Calculated properties

PBE0-D3(BJ)/SMD//B3LYP-D4 run on aqueous cleavage of the Ge-Si bond of GeH-Si at a corner of a ten-atom cage cut from silicon and capped with H, as on a (111) face, with Si elsewhere (a cluster model of SiGe) by OH⁻, 1 M etchant, +3 explicit H2O, direct reaction, no adduct formed (remark: this method missed its lab check; ωB97M-V's barriers for Ge and SiGe are far above those from measured etch rates) finished: common logarithm of the transition-state theory (TST) rate per bond per second in 1 molar etchant at 25 °C = -9.3
HSE06 run on hydrogen interstitial defect in a-In-W-O, In/W = 14/1, site mean, EF set to the CBM, μ = ½E(H2) (remark: a learned potential made the glass; not checked against measurements; single trapped electrons weren't searched, and may be lower in hybrids; some of its traps are shallow in r2SCAN, and may ionise in a larger cell) finished: energy of formation for charge state -1 = 0.69 eV
PBEsol on HSE06 geometries run on SiO2/Si(110) stack, Si vacancy (charge -1; spin moment 1 μB; 8.6 Å into the Si from the interface; nearest its centre are Si at 1.9 Å, Si at 2.0 Å and Si at 2.1 Å) in a stack (remark: atoms' shifts narrowly missed their lab check; one small model of the interface) finished: change in initial-state Si 2p binding energy caused by the defect at one atom 1.9 Å from its centre = 0.24 eV, change in initial-state Si 2p binding energy caused by the defect at one atom 2.0 Å from its centre = 0.22 eV, initial-state ΔBE(Si 2p) due to the defect (single atom, lower ΔBE of 2 site types 2.1 Å from defect center) = -0.42 eV, defect-induced ΔEB(Si 2p) (initial state, one atom 2.1 Å from the defect center, higher of 2 distinct values there) = -0.32 eV, defect-induced ΔEB(Si 2p) (initial state, averaged over 2 atoms 3.5 Å from the defect center) = 0.04 eV, defect-induced ΔEB(Si 2p) (initial state, averaged over 2 atoms 3.7 Å from the defect center) = -0.23 eV
DD-RSH-CAM run on Al7BN8 in Cm, Pb on Al's site, an ordered alloy, on the 4b site with 4 N neighbours at a mean 1.90 Å (remark: this method missed its lab check on levels) finished: 0–0 transition energy for hole capture starting from charge state 0 = 3.79 eV, structural relaxation energy after a defect of charge 0 captures a hole = 0.96 eV, ⟨ħω⟩ (h⁺ capture, initial q = 0) = 74 meV, lower bound to the Huang-Rhys S factor for hole capture at a centre in charge state 0 = 13.0, classical barrier for nonradiative hole capture in charge state 0 = 2.09 eV, PL peak position for radiative hole capture by the 0 charge state = 2.83 eV
PBE0-D4//rev-vdW-DF2 run on solid Pb(C13H22NS2)2 (C13H22NS2 has SMILES S=C([S-])N(C1CCCCC1)C1CCCCC1), P21/c molecular crystal with 4 formula units in the primitive unit cell (remark: the same calculation in rev-vdW-DF2 missed its lab check on differences between like compounds) finished: static-lattice sublimation energy = 198.1 kJ/mol, estimated sublimation enthalpy ΔH_sub at 298 K (static ΔE_sub − 2RT) = 193.1 kJ/mol, van der Waals (D4) contribution to the static-lattice sublimation energy = 211.4 kJ/mol
HSE06 (relaxed in HSE06) run on interstitial H in amorphous In-Si oxide (In:Si = 5:1), Fermi level at the conduction band minimum, against ½H2 (remark: a learned potential made the glass; not checked against measurements) finished: SD over samples of the formation energy at the ground-state site, q = +1 = 0.16 eV, s.d. across samples of the lowest-energy-site defect formation energy (charge state -1, hydride-only data for charge state -1) = 0.34 eV
r2SCAN+rVV10 run on clean InSb(110), reaction SiH4(g) → SiH3* + H* (dissociative adsorption; SiH3 goes to the Sb atom and H to the In atom) at two bonded surface atoms (bare In and bare Sb), 1.80 nm² cell (remark: this method missed its lab check on barriers) finished: activation barrier relative to the adsorbed state = 1.30 eV, TS energy vs. separated reactants = 1.00 eV, reverse activation energy = 0.32 eV, energetic span of the reaction path (largest rise from any state to a later one) = 1.30 eV
PBEsol run on Al in Fm-3m, randomly placed I atoms on Al sites, 5.8 per 100 lattice sites (remark: the lattice partly rebuilt itself on relaxing; a cell changed shape, which a film might not allow) finished: shortest I–I distance = 3.18 Å, minimum interatomic distance r_min for I-Al pairs = 2.65 Å, shortest Al–Al distance = 2.56 Å
HSE06 run on Si, pair made of Au on a lattice site and Bi on a lattice site (AuSi–BiSi), charge +1, spin 3/2, about C3v symmetry, nucleus: Si with 4 Si at 2.34 to 2.36 Å, 6.4 Å from the atom with the most spin, mean of 3 alike (remark: the ground state is unsure) finished: Voronoi spin population of the atom = 0.028 electrons, s-projected spin magnetization within the atom's PAW sphere = 0.001 electrons, PAW-sphere p spin population of the atom = 0.011 electrons, Nd↑ − Nd↓ in the atom's PAW sphere = 0.002 electrons
r2SCAN run on amorphous In-Ga-Zn oxide (In:Ga:Zn = 5:1:6), O vacancy holding one H (charge 0; as H on metal; the missing O was bonded to 2 In and 2 Zn; nearest metals Zn at 1.9 Å, In at 2.0 Å, In at 2.0 Å, Zn at 2.3 Å and Zn at 3.1 Å) (remark: not checked against measurements; a learned potential made the glass; it may ionize in a larger cell; this form is never the stable one in HSE06) finished: standard deviation of the complete electron paramagnetic resonance line shape from hyperfine coupling to indium, gallium and hydrogen nuclei = 254.0 mT, RMS field spread σB of the whole In, Ga and H EPR hyperfine pattern about its center of gravity (largest single-nucleus contribution excluded) = 36.6 mT, spin PR (fraction of the ~160-atom supercell) = 0.068
r2SCAN+rVV10 run on low-cristobalite SiO2(101) (NH2 coverage: 4.9 nm⁻²), band of the antisymmetric Si-C stretch of CH3 bonded to Si (mixed with the symmetric Si-N stretch of NH bonded to two Si; the higher in wavenumber of 2 such; one mode per cell) at the reacting site after the step N-H* + SiMe3(NMe2) → N-SiMe3* + HNMe2, cell area 1.6 nm² (remark: one of several forms of this termination; the product may have lower forms) finished: average length of the stretching bonds = 1.869 Å, Cartesian spring constant between the bonded atoms along the internuclear axis = 14.8 eV/Å², contribution of the assigned motion to the band = 34 %
DD-PBE0 on HSE06 geometries run on zircon-type ZrSiO4, pair made of N incorporated on the O sublattice and P incorporated on the Si sublattice (NO–PSi), charge -1, spin 1/2, about C1 symmetry, nucleus: Si with 4 O at 1.61 to 1.63 Å, 3.68 Å from the atom with the most spin (remark: this charge is never the stable one; the isotropic part lacks core polarization) finished: isotropic part of the ²⁹Si hyperfine tensor = -0.05 MHz, silicon-29 dipolar hyperfine coupling constant (A∥ − A_iso)/2 = -0.57 MHz
binary-encounter-Bethe (BEB) theory on G0W0 levels//ωB97X-D3(BJ) run on gaseous BF3(SMe2), name: (dimethyl sulfide)trifluoroboron (remark: not checked against measurements) finished: total electron-impact ionization cross section at 12 eV = 0.128 Å², total electron-impact ionization cross section at 15 eV = 0.708 Å², total electron-impact ionization cross section at 20 eV = 3.25 Å², total electron-impact ionization cross section at 30 eV = 7.91 Å², total electron-impact ionization cross section at 50 eV = 12.4 Å², total electron-impact ionization cross section at 70 eV = 13.8 Å²
r2SCAN+rVV10 run on Ge(110):H, reaction GeH3SiH3(g) + H* → SiH3* + GeH4(g) (exchange with a surface group; the two bonds swap partners) at a surface Ge atom, 1.36 nm² surface cell (remark: not checked against measurements) finished: activation barrier relative to the adsorbed state = 2.19 eV, TS energy vs. separated reactants = 1.97 eV, reverse barrier from the adsorbed products = 2.33 eV, ΔE‡_overall, largest rise from any state to a subsequent one, desorption step included = 2.19 eV
PBEsol run on Cu in Fm-3m, ordered Ge-for-Cu substitution (1 per 16 Cu sites), neutral Cu15Ge cell, space group Im-3m finished: average lattice parameter a referred to the host unit cell = 3.585 Å
ωB97X-D3(BJ) run on transition state of the gas-phase protolysis Ti(N(CH3)2)2Cl2 + CH3OH → Ti(N(CH3)2)(CH3O)Cl2 + HN(CH3)2, via the spin-singlet route finished: length of the Ti-N bond being cleaved = 2.04 Å, breaking-bond Ti-N MBO = 0.77, length of the H-O bond being cleaved = 1.12 Å, breaking-bond H-O MBO = 0.61, length of the developing titanium–oxygen bond = 2.13 Å, Ti–O Mayer bond order (forming bond) = 0.51